First-principles data

Mn3ZnC (space group Pm-3m), +2.4% biaxial strain in the (110) plane by DFT (r2SCAN) -> net moment 2.01 μB per atom [measured: unstrained Mn3ZnC (cubic perovskite, Pm-3m): saturation moment per atom 0.942 μB (ferromagnetic cubic phase, extrapolated from 231 K)]
CoFeSn4 (space group I422, No. 97) by DFT (r2SCAN) -> net moment 0.54 μB per atom
copper(II) stannate (space group Pnma, No. 62) by DFT (r2SCAN) -> net moment 0.20 μB per atom
BaGe2Ni2O7 (space group I4/mmm, No. 139) by r2SCAN+rVV10 (remark: not the ground state) -> net moment 0.33 μB per atom
EuAgSF (space group P4/nmm) by PBEsol+SOC -> net moment 1.72 μB per atom
B2 MnNi, uniaxially strained by +0.8% along [110] by r2SCAN-L -> net moment 2.25 μB per atom
O2PbV (space group R-3m, No. 166), uniaxially strained by +2% along [11-20] by DFT (r2SCAN) -> net moment 0.46 μB per atom
Co2MnNi2 (space group C2/m, No. 12) by DFT (LDA) -> net moment 0.68 μB per atom
XA-type AlCoTi2 by hybrid DFT (HSE06) (remark: doubtful) -> net moment 0.51 μB per atom
In2Mn (space group P4/mmm, No. 123) by HSE03 -> net moment 1.30 μB per atom
Gd4O4SSe (space group C2/m, No. 12) by DFT (PBEsol) -> net moment 2.80 μB per atom
MnRuPtAl (space group F-43m) by WC -> net moment 1.00 μB per atom
CoNi2Cu (space group P4/mmm) by SCAN -> net moment 0.77 μB per atom
Mn3Si (space group Pm-3m) by MS-PBEl -> net moment 1.39 μB per atom
ordered MnS0.5Te0.5 (space group Pmn21, No. 31), at 1.5 GPa by MS2 -> net moment 2.50 μB per atom
BaSrMnWO6 (space group F-43m) by mBJ -> net moment 0.50 μB per atom
Co2NiSc3 (space group P4/mmm, No. 123) by rVV10 -> net moment 0.14 μB per atom
Pt2Se4Te2Ti (space group P-3m1, No. 164), uniaxially strained by -1% along [11-20] by v2-sregTM -> net moment 0.02 μB per atom
GdOSi (space group C2/m, No. 12), uniaxial ε_[11-20] = +2%, ε_⊥ = 0 by r2SCANh -> net moment 0.00 μB per atom
FeGeNi2 (space group Fm-3m, No. 225) by hybrid DFT (HSE06) -> net moment 0.92 μB per atom
B2 MnPd, (110) biaxial strain, ε_∥ = +2%, ε_⊥ = 0 by DFT (r2SCAN) (remark: not the ground state) -> net moment 2.31 μB per atom
CrNbO6Sr2 (space group C2/m, No. 12), uniaxial ε_[010] = +3%, ε_⊥ = 0 by BEEF-vdW (remark: not the ground state) -> net moment 0.30 μB per atom
Fe5S4 (space group I4/m) by DFT (PBEsol) -> net moment 0.47 μB per atom
Re2SSeTe2 (space group R3m, No. 160) by DFT (PBEsol) -> net moment 0.21 μB per atom